First-principles data

According to DFT-PBEsol, substitutional Cl at the O site in an amorphous Ta2O5 stack between TiN(001) electrodes with 5.2 extra O/nm² (2.2 Å from the electrode's outer plane at interface 1, at a site bonded to 1 Ta + 1 Ti, 8.6×10¹³ per cm²) (remark: one site in one model; only its sign was checked against measurements) has a shift of the electron barrier (positive if the effective work function rises) of -0.05 eV.
According to DFT-PBEsol, C-substituted N site in an a-HfO2 layer stack contacted by TiN(001) electrodes (in the electrode's outer plane at interface 1, at a site bonded to 5 Ti, 8.6×10¹³ per cm²) (remark: one site in one model; only its sign was checked against measurements) has a shift of the electron barrier (positive if the effective work function rises) of 0.03 eV.
According to LAK, Hf on Mo's site in a stack of monoclinic HfO2(010) between Mo(110) electrodes with 5.6 more O per nm² (in the electrode's outer plane at interface 1, at a site bonded to 9 Mo + 2 O, 9.4×10¹³ per cm²) (remark: one site in one model; only its sign was checked against measurements) has a shift of the electron barrier (positive if the effective work function rises) of 0.00 eV.
According to LAK, interstitial Cl in an amorphous HfO2/amorphous SiO2 stack between TiN(001) electrodes with 1.7 extra O per nm² (2.3 Å from the electrode's outer plane at interface 1 (with the amorphous HfO2), 8.6×10¹³ per cm²) (remark: one site in one model; the defect moves or rebonds away from this site; includes a wider rearrangement of the stack; only its sign was checked against measurements) has a shift of the electron barrier (positive if the effective work function rises) of 0.49 eV.
According to LAK, hydrogen interstitial in an ruthenium(0001)/amorphous HfO2/ruthenium(0001) stack (4.2 Å from the electrode's outer plane at interface 1, in the amorphous HfO2, 10.5×10¹³ per cm²) (remark: one site in one model; only its sign was checked against measurements) has a shift of the electron barrier (positive if the effective work function rises) of -0.33 eV.